Task: estimate the DFT-LDA result for Pb incorporated on the Sn sublattice (Pb_Sn) in tetragonal Bi2 Ga2 Sn1 [I4/mmm, no. 139] (site fraction 1/5) (remark: doubtful: it includes the strain energy of another functional's geometry).
Answer: substitution energy -0.10 eV

Task: estimate the DFT (PBEsol) result for the trigonal Ag1 Cl3 Mg1(101̄0) surface [P3̄1m, no. 162] (d_slab = 5.7 Å).
Answer: surface energy 0.30 J/m²

Task: estimate the r2SCAN meta-GGA result for the monoclinic Ag1 Ga1 S1 Te1(010) surface [Cc, no. 9] (d_slab = 8.4 Å).
Answer: ionisation energy 5.58 eV

Q: What does HSE12 give for a neutral S antisite on the Pt site (S_Pt) (6-fold site) in trigonal Ag1 Pt2 S3 [P3̄m1, no. 164] (supercell size: 36 atoms) (remark: doubtful)?
A: The calculated largest spacing between adjacent energy levels near the Fermi level is 0.786 eV and the calculated HOMO-LUMO energy gap ΔE_HL is 0.786 eV.

Q: What does HSE06 hybrid DFT give for the (100) surface of Pb2SeTe [Pmn21] (11.1 Å film)?
A: The ionisation energy is 4.89 eV.

Task: estimate the AM05 result for the monoclinic Cu1 Pd4 Sn1(010) surface [C2/m, no. 12] (d_slab = 4.3 Å) (remark: doubtful).
Answer: density of states within about 0.2 eV of the Fermi energy 0.593 states/eV per atom

Task: estimate the HSE06+D3(BJ) result for RhSb3Se3S5 [Cm].
Answer: density of states within about 0.4 eV of the Fermi energy 0.309 states/eV per atom

Q: What does DFT (PBEsol) give for an Er dopant on an In site (4-fold site) in indium monotelluride [I4/mcm] (1 in every 16 substituted)?
A: The cell parameter a is 8.246 Å, the unit cell dimension c is 7.149 Å, the doped-site bond distance d_avg, averaged over the 4 nearest neighbours is 2.982 Å and the per-atom volume change ΔV/V_0 is -0.446 %.

Task: estimate the HSE06 hybrid DFT result for the tetragonal Mo1 Ru2 Si1(110) surface [P4/mmm, no. 123] (d_slab = 8.1 Å) (remark: doubtful: it includes the strain energy of another functional's geometry).
Answer: surface energy 2.69 J/m²

Task: estimate the r2SCAN meta-GGA result for monoclinic Ag2 In2 S1 Se3 [C2, no. 5].
Answer: cell parameter a 13.15 Å, lattice parameter b 6.124 Å and unit cell dimension c 6.047 Å

Q: What does DFT (PBEsol) give for a neutral Sc antisite on the Hf site (Sc_Hf) (site 2 of 3) in monoclinic Hf5 N6 Sc1 [C2/m, no. 12] (supercell size: 36 atoms)?
A: The density of states within about 0.4 eV of the Fermi energy is 0.281 states/eV per atom.

Task: estimate the r2SCAN meta-GGA result for B incorporated on the N sublattice (B_N) (next to 3 Hf and 3 Zr) in rhombohedral Hf1 N2 Nb1 Zr1 [R3m, no. 160] (doped with 12.5% boron).
Answer: density of states within about 0.4 eV of the Fermi energy 0.340 states/eV per atom

Task: estimate the DFT (PBEsol) result for Au incorporated on the Ni sublattice (Au_Ni) in cubic Ir1 Ni1 O6 Ra2 [Fm3̄m, no. 225] (site fraction 1/4) (remark: doubtful: the cell's symmetry or starting geometry may have kept it from a lower structure).
Answer: substitution energy 2.75 eV

Q: What does DFT (PBEsol) give for the tetragonal Ga1 In2 Te3(110) surface [I4/mmm, no. 139] (d_slab = 9.1 Å)?
A: The surface energy is 0.26 J/m².

Task: estimate the r2SCAN meta-GGA result for the orthorhombic Ca3 Zn4(010) surface [Immm, no. 71] (d_slab = 4.4 Å).
Answer: density of states within about 0.2 eV of the Fermi energy 0.674 states/eV per atom

Task: estimate the HSE06 hybrid DFT result for the monoclinic Cl4 Hg1 K2(010) surface [C2/m, no. 12] (d_slab = 8.3 Å).
Answer: calculated band gap 4.37 eV

Q: What does DFT (PBEsol) give for the (10-10) surface of CdCN2 [R-3m] (6.1 Å film)?
A: The surface energy is 0.68 J/m².

Q: What does DFT (PBEsol) give for Ba substituting for La in LaSbO4 [C2/c] (1 in 8)?
A: The M_tot per cell is 1 Bohr magnetons and the largest atomic spin magnetic moment is 0.153 Bohr magnetons.

Q: What does PET-MAD-S 1.6 (machine-learned potential) give for orthorhombic Nb1 Ta2 W9 [Immm, no. 71]?
A: The bulk modulus B is 208 GPa.

Q: What does DFT (PBEsol) give for hexagonal Mo2 Ni1 Ru3 [P6̄m2, no. 187]?
A: The density of states within about 0.2 eV of the Fermi energy is 1.153 states/eV per atom, the spin polarisation near the Fermi level is -5.73 %, the arithmetic mean of the Voigt and Reuss shear moduli is 118.1 GPa, the isotropic Young's modulus in the Voigt–Reuss–Hill (VRH) scheme is 311.3 GPa, the stiffness matrix element C11 is 439.2 GPa and the stiffness matrix element C12 is 220.9 GPa.

Q: What does HSE06 hybrid DFT give for the trigonal As1 B2 In1 P2(112̄0) surface [P3m1, no. 156] (d_slab = 3.5 Å)?
A: The ionisation energy is 5.93 eV.

Q: What does DFT (PBEsol) give for a neutral La vacancy in La3Rh2AgIn3 [P31m] (27-atom cell)?
A: The density of states within about 0.4 eV of the Fermi energy is 0.656 states/eV per atom.

Task: estimate the HSE12s result for the trigonal C1 Ga1 Hf1 Ta1(101̄0) surface [P3̄m1, no. 164] (d_slab = 13.7 Å) (remark: doubtful: it includes the strain energy of another functional's geometry).
Answer: surface energy 2.89 J/m²

Task: estimate the DFT (PBEsol) result for a neutral native O interstitial (Oᵢ) in monoclinic silver bismuth tungstate [C2/m, no. 12] (24-atom cell, chemical potentials of the pure elements).
Answer: energy of formation 1.19 eV

Q: What does AM05 give for the (100) surface of Ca2Au2Cu [Immm] (4.2 Å film) (remark: doubtful)?
A: The density of states within about 0.2 eV of the Fermi energy is 0.430 states/eV per atom.

Task: estimate the r2SCAN+SOC result for Mg incorporated on the In sublattice (Mg_In) in tetragonal In2 Sc1 Zr9 [P4/mmm, no. 123] (site fraction 1/8).
Answer: density of states within about 0.4 eV of the Fermi energy 1.038 states/eV per atom

Q: What does r2SCAN+SOC give for Ca incorporated on the La sublattice (Ca_La) in monoclinic C2 La2 N4 O1 [C2/c, no. 15] (site fraction 1/8)?
A: The substitution energy is 3.44 eV.

Q: What does DFT (PBEsol) give for Cs2NaUCl6 [Fm-3m]?
A: The magnetic moment per atom is 0.30 μ_B/atom.

Task: estimate the DFT (PBEsol) result for cubic In1 Pt1 Zn1 Zr1 [F4̄3m, no. 216].
Answer: cell volume per atom 17.5 Å^3/atom

Task: estimate the r2SCAN meta-GGA result for trigonal O8 Si3 Ti1 [P3m1, no. 156].
Answer: calculated band gap 4.73 eV

Q: What does HSE06 hybrid DFT give for P incorporated on the N sublattice (P_N) (next to 6 Ti) in rhombohedral C1 N1 Ti1 V1 [R3m, no. 160] (site fraction 1/8)?
A: The density of states within about 0.4 eV of the Fermi energy is 0.330 states/eV per atom.

Task: estimate the r2SCAN meta-GGA result for tetragonal Nb1 Ni1 Ru2 [P4/mmm, no. 123].
Answer: density of states within about 0.4 eV of the Fermi energy 0.780 states/eV per atom